We ran r2SCAN+U on LaCr3O6 (Cmcm) and found that its energy relative to the most stable decomposition products is 44 meV/atom.

When PdS (#131) is calculated with DFT-r2SCAN, the energy relative to the most stable decomposition products is 8 meV/atom and the N(EF) is 0.06 per eV per atom.